rev-vdW-DF2 run on ordered W0.75Mo0.25Se1.25Te0.75 (space group P3m1), sheared by +1.5% between the [11-20] and [0001] axes (remark: doubtful) finished: directional harmonic mean hole mass ⟨1/m_h*⟩⁻¹ = 1.256 mₑ
DFT (LDA) run on AuAlSe2 (space group Pmn21), +1.2% uniaxial strain along [100] finished: directional harmonic mean hole mass ⟨1/m_h*⟩⁻¹ = 0.228 mₑ
rVV10 run on Pb2BiTaO6 (space group Pmm2) finished: directional harmonic mean hole mass ⟨1/m_h*⟩⁻¹ = 1.397 mₑ
r²SCAN+rVV10 run on Ag2Nb4O11 (space group C2/m) (remark: doubtful) finished: directional harmonic mean hole mass ⟨1/m_h*⟩⁻¹ = 2.558 mₑ
MS2 run on CdPbO2, free-standing 2D crystal finished: directional harmonic mean hole mass ⟨1/m_h*⟩⁻¹ = 0.567 mₑ
DFT-PBE run on HgGaS2Cl (space group P2/m) finished: directional harmonic mean hole mass ⟨1/m_h*⟩⁻¹ = 0.746 mₑ
DFT (LDA) run on hexagonal BN, -1.5% biaxial strain parallel to (0001) (remark: doubtful) finished: directional harmonic mean hole mass ⟨1/m_h*⟩⁻¹ = 0.902 mₑ
DFT-PBEsol run on BiInS2Te (space group Imm2) finished: directional harmonic mean hole mass ⟨1/m_h*⟩⁻¹ = 1.327 mₑ
PBE+D3 run on InGa5Se4S2 (space group Cm) finished: directional harmonic mean hole mass ⟨1/m_h*⟩⁻¹ = 0.253 mₑ
DFT-PBE run on ordered FeGa1.5Al1.5 (space group P2/m), biaxially strained by +1.5% in the (001) plane, cell otherwise fixed (remark: doubtful) finished: directional harmonic mean hole mass ⟨1/m_h*⟩⁻¹ = 1.204 mₑ, E_strained − E_unstrained = 5.239 meV per atom
DFT-PBE run on ordered Mg0.5Zn0.5SnO3 (space group R3) finished: directional harmonic mean hole mass ⟨1/m_h*⟩⁻¹ = 2.049 mₑ
DFT-r2SCAN run on ordered Cd0.75Zn0.25Se (space group Pm), +1.6% uniaxial strain parallel to [100] finished: directional harmonic mean hole mass ⟨1/m_h*⟩⁻¹ = 0.289 mₑ, E_strained − E_unstrained = 1.398 meV per atom, stress along the uniaxial loading direction (positive for tension) = 1.113 GPa
DFT-PBEsol run on Pb6SSe3Te2 (space group Pm) (remark: doubtful) finished: directional harmonic mean hole mass ⟨1/m_h*⟩⁻¹ = 0.101 mₑ
DFT (LDA) run on Ga2AlPAs2 (space group I-4m2) finished: directional harmonic mean hole mass ⟨1/m_h*⟩⁻¹ = 0.172 mₑ
DFT-PBE run on BaAl2ZrO6 (space group P4/mmm) finished: directional harmonic mean hole mass ⟨1/m_h*⟩⁻¹ = 0.814 mₑ
DFT-PBE run on ordered PbSe0.5Te0.5 (space group Pm), biaxially strained by +3% in the (010) plane, cell otherwise fixed finished: directional harmonic mean hole mass ⟨1/m_h*⟩⁻¹ = 0.232 mₑ, mean in-plane stress σ_∥ (positive = tensile) = 1.715 GPa